First-principles data

We ran rev-vdW-DF2 on Al(N(CH3)2)3Br on the Al termination of Al3Ta(110) and found that its adsorbate net charge from Bader charge analysis is -1.18 e, its ΔΦ (after minus before adsorption) at one adsorbate per 1.86 nm² is -0.13 eV and its maximum harmonic vibrational wavenumber of the adsorbate is 3068 1/cm. We ran r2SCAN+rVV10 on CoCp(CO)2 adsorbed on amorphous Al2O3 with 7.2 OH per nm² (coverage 0.90 × 10¹⁴ cm⁻², molecular state) (remark: one small patch, and a learned potential made the glass; the surface is metastable, as it has a lower form) and found that its Q_Bader(adsorbate), net is 0.03 e and its ΔE_vac on adsorption is -0.59 eV. We ran r2SCAN+rVV10 on TiBr4(ads) on a-SiO2, OH site density 4.1 /nm² (coverage 0.69 × 10¹⁴ cm⁻², molecular state) (remark: one small patch, and a learned potential made the glass; the surface is metastable, as it has a lower form) and found that its Q_Bader(adsorbate), net is 0.06 e and its ΔE_vac on adsorption is -0.05 eV. When the IrI2/Ir(111) adsorption system is calculated with rev-vdW-DF2, the adsorbate net charge from Bader charge analysis is 0.05 e, the ΔΦ (after minus before adsorption) at one adsorbate per 1.03 nm² is -0.83 eV and the maximum harmonic vibrational wavenumber of the adsorbate is 179 1/cm. When MoOCl3 adsorbed on Mo(110) precovered with 5.3 O per nm² (1.12 nm² cell) is calculated with rev-vdW-DF2 (remark: it may split as it lands), the adsorbate net charge from Bader charge analysis is -1.78 e, the adsorption-induced work function change is -0.05 eV and the maximum harmonic vibrational wavenumber of the adsorbate is 512 1/cm. When atomic Si adsorbed on Mo/Si-terminated tetragonal MoSi2(110) is calculated with rev-vdW-DF2, the adsorbate net charge from Bader charge analysis is 0.07 e, the ΔΦ (after minus before adsorption) at one adsorbate per 1.25 nm² is 0.16 eV and the maximum harmonic vibrational wavenumber of the adsorbate is 332 1/cm. When SiH(NMe2)3 adsorbed on bare NiAl(110) (coverage 1.08 × 10¹⁴ cm⁻², molecular state) is calculated with r2SCAN+rVV10 (remark: at best metastable, as a reacted form is lower in r2SCAN+rVV10), the Q_Bader(adsorbate), net is -0.21 e and the work function change upon adsorption is -2.22 eV. When the CH3CHNHCH3/Ru(0001) adsorption system is calculated with rev-vdW-DF2, the adsorbate net charge from Bader charge analysis is -0.14 e, the ΔΦ (after minus before adsorption) at one adsorbate per 1.02 nm² is -1.05 eV and the maximum harmonic vibrational wavenumber of the adsorbate is 3307 1/cm. We ran r2SCAN+rVV10 on SiCl4 adsorbed on bare Ta(110) (coverage 0.81 per nm², intact) (remark: at best metastable, as a reacted form is lower in r2SCAN+rVV10) and found that its Q_Bader(adsorbate), net is -0.19 e and its work function change upon adsorption is -0.95 eV. When SiH4 on the (0001) face of β-Si3N4 carrying 6.0 Si–H and 6.0 NH per square nanometre (coverage 0.67 × 10¹⁴ cm⁻², molecular state) is calculated with r2SCAN+rVV10, the Q_Bader(adsorbate), net is 0.01 e and the ΔE_vac on adsorption is -0.06 eV. We ran rev-vdW-DF2 on Mo(NH3)F2 adsorbed on Mo/N-terminated β-Mo2N(001) and found that its adsorbate net charge from Bader charge analysis is -0.46 e, its ΔΦ (after minus before adsorption) at one adsorbate per 1.08 nm² is -1.06 eV and its maximum harmonic vibrational wavenumber of the adsorbate is 3451 1/cm. We ran r2SCAN+rVV10 on SF4 on the hydroxylated (001) facet of anatase-phase TiO2 carrying 4.7 terminal OH groups per nm² (coverage 0.78 × 10¹⁴ cm⁻², molecular state) (remark: the real surface's reconstruction is left out; at best metastable, as a reacted form is lower in r2SCAN+rVV10) and found that its Q_Bader(adsorbate), net is -0.07 e and its ΔE_vac on adsorption is 0.16 eV. When Al(CH3CH(CH2)CH3)(N(CH3)2) adsorbed on Al-terminated γ-TiAl(110) is calculated with rev-vdW-DF2, the adsorbate net charge from Bader charge analysis is -0.50 e, the ΔΦ (after minus before adsorption) at one adsorbate per 1.37 nm² is -0.40 eV and the maximum harmonic vibrational wavenumber of the adsorbate is 2996 1/cm. When SiMe3(NMe2) adsorbed on a free monolayer of WS2 (coverage 0.72 per nm², intact) is calculated with r2SCAN+rVV10, the Q_Bader(adsorbate), net is 0.01 e and the ΔE_vac on adsorption is -0.19 eV. When CH2OH adsorbed on Al/Co-terminated CoAl(110) is calculated with rev-vdW-DF2, the adsorbate net charge from Bader charge analysis is -0.61 e, the ΔΦ (after minus before adsorption) at one adsorbate per 0.91 nm² is -0.56 eV and the maximum harmonic vibrational wavenumber of the adsorbate is 3533 1/cm. We ran r2SCAN+rVV10 on iPrNH2 adsorbed on bare Cu(111) (coverage 1.14 × 10¹⁴ cm⁻², molecular state) and found that its Q_Bader(adsorbate), net is 0.08 e and its work function change upon adsorption is -1.26 eV. When tBuNH2 adsorbed on bare NiSi(010), in the setting Pnma, whose b is the shortest axis (coverage 0.89 × 10¹⁴ cm⁻², molecular state) is calculated with r2SCAN+rVV10 (remark: the thin slab distorts; the surface is metastable, as it has a lower form), the Q_Bader(adsorbate), net is -0.06 e and the work function change upon adsorption is -1.19 eV. We ran rev-vdW-DF2 on CH3CC on the Al/Rh-terminated (110) surface of RhAl and found that its adsorbate net charge from Bader charge analysis is -1.06 e, its ΔΦ (after minus before adsorption) at one adsorbate per 1.01 nm² is -0.42 eV and its maximum harmonic vibrational wavenumber of the adsorbate is 2999 1/cm. We ran rev-vdW-DF2 on atomic O adsorbed on Rh(211) precovered with 1.7 hfac per nm² (1.78 nm² cell, hfac: hexafluoroacetylacetonate) (remark: the search may have missed a lower arrangement of the layer) and found that its adsorbate net charge from Bader charge analysis is -0.69 e, its adsorption-induced work function change is 0.09 eV and its maximum harmonic vibrational wavenumber of the adsorbate is 547 1/cm. When O3 adsorbate on a clean TiN(100) substrate (coverage 0.86 × 10¹⁴ cm⁻², molecular state) is calculated with r2SCAN+rVV10 (remark: at best metastable, as a reacted form is lower in r2SCAN+rVV10), the Q_Bader(adsorbate), net is -1.21 e and the work function change upon adsorption is 1.06 eV. We ran rev-vdW-DF2 on a SiBrCl2 surface species on ScSi(010) with Sc and Si in the topmost layer (axis lengths c < a < b) (remark: the program warned about an electronic state; some starts fell apart, so it may be short-lived) and found that its adsorbate net charge from Bader charge analysis is -1.09 e, its ΔΦ (after minus before adsorption) at one adsorbate per 1.16 nm² is 1.05 eV and its maximum harmonic vibrational wavenumber of the adsorbate is 442 1/cm. When atomic Cl adsorbed on GaN(0001), with H on three in four of the top Ga atoms (coverage 0.95 per nm²) is calculated with r2SCAN+rVV10 (remark: a self-trapped state could be lower; the gap nearly closes, so it's sensitive to the cell and method; the slab has an unscreened polarization field; at best metastable, as a reacted form is lower in r2SCAN+rVV10), the Q_Bader(adsorbate), net is -0.60 e, the ΔE_vac on adsorption is 0.47 eV and the modulus of the adsorbate's Hirshfeld-projected spin magnetic moment is 0.02 μB. When XeF2 adsorbed on amorphous HfO2 with 6.7 OH per nm² (coverage 0.84 per nm², intact) is calculated with r2SCAN+rVV10 (remark: one small patch, and a learned potential made the glass; at best metastable, as a reacted form is lower in r2SCAN+rVV10), the Q_Bader(adsorbate), net is -0.03 e and the ΔE_vac on adsorption is -0.20 eV. We ran rev-vdW-DF2 on atomic I adsorbed on Si-terminated PtSi(011) (axes b < a < c) precovered with 3.8 CH2CHCH2 per nm² (surface cell area 1.58 nm²) and found that its adsorbate net charge from Bader charge analysis is -0.44 e, its adsorption-induced work function change is 0.26 eV and its maximum harmonic vibrational wavenumber of the adsorbate is 123 1/cm.